monoclinic Cr3O8 (C2/m)
functional: hybrid DFT (HSE06)
electronic dielectric constant: 5.58
optical index n: 2.36
optical anisotropy Δn: 0.590
normal-incidence reflectance below the band gap: 0.164
electronic polarizability volume: 19.7 Å³ per formula unit